Computed values

| compound | space group | system | functional | remark | result |
|---|---|---|---|---|---|
| β-Si3N4 | P63/m | Ge on Si's site next to P on Si's site, net spin 0 μB at charge -1 and 1 μB at charge -2, in a metastable form at charge -2 | HISS | it has rearranged away from the named sites; one charge is never the lowest (negative U); such barriers missed their lab check, and real ones can be far lower | ΔEb for electron capture, q = -1 (classical, from potential energy curves along the configuration coordinate) 0.18 eV |
| In₂O₃ in the amorphous state | - | O atom (neighbours In at 2.09 Å (which has 4 O), In at 2.22 Å (6 O), In at 2.24 Å (6 O), In at 2.45 Å (6 O)), no defects, quench #7, broadening = 1 eV, energy calibrated to expt. ZnO peak | r2SCAN with half a core hole | not checked against measurements; a learned potential made the glass | O K-edge XANES peak height (absolute cross section, peak 1 of 2) 1.32 Mb; maximum cross-section σ_max of O K-edge absorption peak 2 of 2 0.77 Mb |